Crystal	System	Theory	Remark	Reaction energy (from the separated reactants to the adsorbed products) [eV]
amorphous SiO2 with 4.1 OH per nm²	reaction O-H* + Hf(MeCp)2Me2 → O-Hf(MeCp)2Me* + CH4 (Hf(MeCp)2Me2 = dimethylbis(methylcyclopentadienyl)hafnium) at a full inhibitor layer of acetic acid (bound by AcOH + OH* → C2H3O2* + H2O; 3.4 per nm²), 1.45 nm² cell	HSE06-D3(BJ)//r2SCAN+rVV10	not checked against measurements; a spectator ligand has slipped on or left its metal; one patch of a glass that a learned potential made; the slab has a lower form	0.28